DFT results

Compound  Space group  Case  Functional  Remark  Specific surface energy [J m-2]
LaMoN3  Pna21  (111)-oriented surface  r²SCAN  -  1.25
V2NiPtSi2  Pmn21  (120)-oriented surface  r²SCAN  -  1.99
Ag2MnCO2F6  P-1  (1-12)-oriented surface  r²SCAN  -  0.13
Pa3N4  I-43d  (411)-oriented surface  r²SCAN  -  1.31
BaBi2O5  Cmcm  (112)-oriented surface  r²SCAN  -  0.38
Fe13Si2  P-1  (111) surface  r²SCAN  -  2.49
Mg3Sb2  P42/nmc  (112) surface  r²SCAN  -  0.49
θ-tantalum(III) nitride  -  (10-10)-oriented surface  r²SCAN  -  3.08
Rb3SbTe4  Pnma  (101)-oriented surface  r²SCAN+rVV10  -  0.27
AgSbTe  P2/c  (011) surface  r²SCAN+rVV10  -  0.36
NaAgF2  R-3m  (10-17) surface  r²SCAN  -  0.50
BiAl3Te3  C2221  (100)-oriented surface  r²SCAN+rVV10  -  0.55
Y6CrTe2  P-62m  (11-20)-oriented surface  r²SCAN  -  0.86
La2Th3  R-3m  (0001)-oriented surface  r²SCAN+rVV10  -  1.00
K10MgSc8GeS20  P2  (010)-oriented surface  r²SCAN  -  0.26
Na10Ni7Al12O36  C2/m  (001)-oriented surface  r²SCAN  -  0.82
Be4SiC3  I-4m2  (102)-oriented surface  r²SCAN  may be polar  2.27
TiMoCo2Ge2  P-42c  (112)-oriented surface, spin polarisation off  r²SCAN+rVV10  may be polar  2.60
Bi8Ni12O37  P23  (100) surface  r²SCAN  -  0.83
Zn2SiO4-III  Pnma  (100) surface  r²SCAN  -  0.96
MgZrCu4  F-43m  (100)-oriented surface  r²SCAN  -  1.76
Fr2Nd2MgCdPo6  P21/m  (021)-oriented surface  r²SCAN+rVV10  -  0.39
Ti5Si  R32  (11-26)-oriented surface  r²SCAN  -  2.25
BaHgSnTe4  Fdd2  (120)-oriented surface  r²SCAN+rVV10  may be polar  0.43